Simulation summary

tetragonal Pt2CuIn in P4/mmm, #123, DFT-r2SCAN optimised crystal structure by HSE06 + Boltzmann transport with a constant mean free path (remark: the same calculation in r2SCAN missed its lab check) -> apparent Hall density at T = 295 K based on the magnitude of the average R_H 2.02 ×10²² cm⁻³, Hall-effect mobility at 295 K per nm of carrier mean free path 2.26 cm² V⁻¹ s⁻¹
diamond-cubic Ge, interstitial oxygen adjacent to a nitrogen substitutional, at the measured lattice, charge -1, atom: N with 3 Ge at 1.90 to 1.95 Å, part of the defect by PBEsol ΔSCF on r²SCAN geometries (remark: such values missed their lab check; one k-point can split like atoms by about 0.3 eV) -> ΔE_B(N 1s) relative to N_Ge (q = -1) -0.08 eV
low quartz (SiO2), interstitial hydrogen adjacent to arsenic incorporated on the silicon sublattice, most favourable atomic arrangement for each defect charge by HSE06 (remark: the pair may not be bound; not checked against measurements) -> lowest diagonal component of the elastic dipole tensor in its principal axes, for charge state -2 and a Fermi level at the valence band edge (positive if it swells the crystal) -5.7 eV, second-largest principal value of the elastic dipole tensor P_ij at q = -2 with the Fermi level at the valence band edge (positive sign for expansion) 8.4 eV, elastic dipole tensor, max. principal value (q = -2, E_F at VBM, > 0 for expansion) 16.6 eV
Rh(CH2CHCH2) adsorbed on Rh(111) precovered with 11.9 O per nm², 1.01 nm² cell by rev-vdW-DF2 (remark: this method missed its lab check on clean surfaces; the layer rearranges into a higher form than its reference, and a lower one may exist) -> formation energy E_f with respect to solid rhodium and gaseous CH4 and H2 3.31 eV, ΔE_ads relative to the clean surface (positive = weaker adsorption) 0.23 eV
(100) surface of HfF4, reaction Hf* + 4 F* + CH4(g) → Hf vacancy + HfF3(CH3)(g) + HF(g) at a top Hf atom (originally bonded to 6 F), 1.52 nm² slab cell by HSE06-D3(BJ)//r²SCAN+rVV10 (remark: r2SCAN+rVV10 missed its lab check on which materials etch) -> overall energy of reaction per atom etched 5.38 eV
acid dissociation [Ge(C2O4)(OH)3(H2O)]⁻ ⇌ [Ge(C2O4)(OH)4]²⁻ + H⁺ in aqueous solution, ligand, in any protonation state: oxalate by DLPNO-CCSD(T)/CBS//B3LYP-D4 plus ωB97M-V/SMD solvation with no outer waters and a literature proton hydration energy (remark: the same calculation in ωB97M-V/SMD missed its lab check; the method's mean absolute error on like measurements is 4.4 log units) -> pK_a at 25 °C 8.5
monoclinic InGaZnO4 in P2/m, #10, oxygen vacancy adjacent to lithium incorporated on the zinc sublattice, with an ordered cation distribution, O site with local environment 3 In + 1 Zn, mean neighbour distance 2.12 Å, net spin moment 0 μB when the charge is +1 and 1 μB when it is 0, in a metastable geometry when it is +1 by r2SCAN (remark: one charge is never the lowest (negative U); one charge would lose its carrier to a band; from an extrapolated curve; such barriers missed their lab check, and real ones can be far lower) -> classical e⁻ capture barrier (CCD curve crossing, q_initial = +1) 0.21 eV, Marcus electron-capture barrier, q = +1 0.22 eV, Marcus barrier for valence-band hole capture by the 0 charge state 0.31 eV
OH/NH-covered β-Si3N4(0001), with 6.0 OH nm⁻² and 6.0 NH nm⁻², bis(acetylacetonato)dioxomolybdenum adsorbed, in-plane cell area 1.50 nm² by optB88-vdW//r²SCAN+rVV10 (remark: not checked against measurements; the slab has a lower form) -> non-dissociative adsorption energy (negative if bound) -1.55 eV
HfO2:(Al,Nb) in the polar Pca2₁ phase, on 3.12% and 3.12% of cation sites respectively, zero stress, one Hf30AlNbO64 SQS supercell, coherent switching, oxygen moving across the cation planes, Pbcm pathway by r²SCAN+rVV10 -> mean anion displacement relative to the cations 0.712 Å, effective charge per anion over the polarization reversal path -2.04 e
5-atom Au cluster adsorbed on Si(111) whose top Si atoms each carry one CH3, lowest-energy structure lying parallel to the surface by r²SCAN+rVV10 -> shortest intracluster Au–Au distance 2.58 Å, minimum distance to surface H atoms 2.78 Å, cluster net charge from Bader analysis -0.22 e, sum of the Hirshfeld spin moments of the cluster atoms 0.8 Bohr magnetons, E_adh (vs. isolated cluster at its as-adsorbed geometry, positive if bound) 0.98 eV
(O2)_S in free-standing monolayer GaS by rev-vdW-DF2 (remark: an unsure charge correction; such values missed their lab check) -> transition level ε(−/2−) measured from the VBM 3.38 eV, transition level ε(−/2−) measured down from the CBM -0.95 eV, (-1/-2) charge transition level relative to the vacuum level -3.06 eV
amorphous In-Ga-Zn oxide (In:Ga:Zn = 3:1:2), O atom (bonded to 2 In and 2 Zn; 3.01 Å from the defect) at interstitial H (charge -1; as H on metal; nearest metals Zn at 1.7 Å, In at 1.9 Å, Ga at 2.4 Å, Zn at 3.2 Å and In at 3.3 Å) by r2SCAN (remark: not checked against measurements; a learned potential made the glass; usually not the lowest form at this charge; without the cell's charged background, about 0.2 eV higher per unit of positive charge; with the core hole its sign may differ) -> ΔE_B(O 1s, initial state) with respect to the pristine-film O average 0.23 eV, defect-induced initial-state shift in the O 1s binding energy of the same atom 0.11 eV
amorphous HfO2 with 6.7×10¹⁴ OH/cm², benzenethiol adsorbed, supercell area 1.19 nm², p_gas = 10 Pa by transition-state theory on rev-vdW-DF2//r²SCAN+rVV10 (remark: not checked against measurements; one patch of a glass that a learned potential made) -> lg θ_eq for molecular adsorption at 250 °C, with no reactions considered -5.7
4H-SiC(0001) slab with one OH adsorbed on every first-layer Si atom, band of the Si-O stretch of OH bonded to Si (mixed with the motion of the slab's own bonds; 2 modes per cell) at the reacting site before the step O-H* + SiMe3(NMe2) → O-SiMe3* + HNMe2, 1.0 nm² per periodic cell by rev-vdW-DF2 (remark: an idealized termination) -> intensity-weighted ⟨ν̃_harm⟩ 834 1/cm
RP Ca3Hf2O7, (001) film at 0% biaxial strain, space group Cmc21, the ideal Ruddlesden-Popper cell's axes a ≤ b by PBEsol on r²SCAN+rVV10 geometries (remark: this method missed its lab check) -> high-frequency dielectric constant along a 4.22, ε_∞ (E ∥ b) 4.22, optical-frequency dielectric constant for E ∥ c 4.14
isolated Ne⁰–Rh⁰ atom pair, lowest-lying state found, central collision (b = 0), energy in the centre-of-mass frame by scalar-relativistic r²SCAN (remark: not checked against measurements) -> r_min(E = 1000 eV) 0.4816 Å, r_min(E = 3000 eV) 0.3154 Å